First-principles data

| Compound | System | Method | Remark | log10[k(250 °C)/s⁻¹] for the adsorbed precursor state reacting |
|---|---|---|---|---|
| amorphous SiO2 with 4.1 OH per nm² | reaction Ru(dmbd)(CO)3 → Ru(dmbd)(CO)2* + CO (Ru(dmbd)(CO)3 = tricarbonyl(2,3-dimethylbutadiene)ruthenium) at a full inhibitor layer of trimethoxy(propyl)silane (bound by Si(nPr)(OMe)3 + H* → SiC5H13O2* + CH4O; 2.8 per nm²), less one molecule per cell,, 1.45 nm² cell, gas at 10 Pa | transition-state theory on optB88-vdW//r2SCAN+rVV10 | not checked against measurements; from a constrained structure, not a true saddle; one patch of a glass that a learned potential made; the products lie above the transition state; the slab has a lower form; with estimated vibrations | -9.8 |
| clean ruthenium (0001) surface | reaction HfCl4 → HfCl3* + Cl* at a full inhibitor layer of butylphosphonic acid (bound by BuPO3H2 → PC4H10O3* + ½ H2; 5.7 per nm²), 1.57 nm² cell, gas at 10 Pa | transition-state theory on rev-vdW-DF2//r2SCAN+rVV10 | not checked against measurements; a higher saddle may lie on the way; an inhibitor lifts off the surface, over an unknown barrier; from a constrained structure, not a true saddle; includes a rearrangement of the surface; the inhibitors move aside, over an unknown barrier; the reference layer relaxed to a lower form; with estimated vibrations | -9.1 |